r2SCAN run on TlBa2YCu2O7 in P4/mmm finished: ∂Eg/∂p = 1.6 meV/GPa, computed change in band gap per unit volumetric strain = -0.18 eV, computed dE_g^dir/d ln V = -2.43 eV, logarithmic volume derivative of the magnetic moment = 0.12, bulk modulus = 111 GPa
r2SCAN run on WPd5Ag2 in I4/mmm finished: average Bader charge of W = 1.17 e, average Bader charge of Pd = -0.26 e, average Bader charge of Ag = 0.06 e
r2SCAN run on Ca2Pt2Sn3 in C2/m finished: computed fundamental gap including spin–orbit effects = 0.00 eV
r²SCAN+rVV10 run on Ag2Cu(SeO3)2 in C2/m finished: m*h,b = 2.4 m_e, effective mass of holes at 18° to the a-axis = 37 m_e
r2SCAN run on MgPdAu2 in P4/mmm finished: ε″ (interband, 0.5 eV) = 57, ε″ (interband, 0.75 eV) = 26, ε″ (interband, 1 eV) = 35, ε″ (interband, 1.25 eV) = 34, ε″ (interband, 1.5 eV) = 29, ε″ (interband, 2 eV) = 15
HSE06 run on CsRb2MgF5 in Immm finished: computed minimum direct band gap = 7.85 eV, computed fundamental gap including spin–orbit effects = 7.84 eV
r2SCAN run on Sc2OsPt in Fm-3m finished: mean atomic volume = 17 Å³ per atom
r2SCAN run on Ca3Au2Sn3 in Cmcm finished: average atomic basin volume of calcium from Bader analysis = 15.0 Å3, average atomic basin volume of gold from Bader analysis = 31.2 Å3, average atomic basin volume of tin from Bader analysis = 32.3 Å3
r2SCAN run on RuAl8 in I4/mmm finished: density of electronic states at εF = 0.42 per eV per atom
r2SCAN run on Ir4AgB3 in Pmmm finished: ε″ (interband, 3 eV) = 15, ε″ (interband, 5 eV) = 9.4
r2SCAN run on double perovskite Sr2CaTeO6 finished: conduction-band effective mass along b = 0.52 m_e, electron effective mass at 20° from the normal to the bc plane = 0.56 m_e, electron effective mass at 20° from the c axis = 0.57 m_e
r2SCAN run on Sc2Ru3Sn in P-3m1 finished: CIELAB lightness L* = 74, CIELAB red-green coordinate a* = -4, CIELAB yellow-blue coordinate b* = 4, CIELAB chroma C* = 5